Simulation summary

Ba3Ta2O8 (I41/a) by HSE06 => theoretical band gap 5.5 eV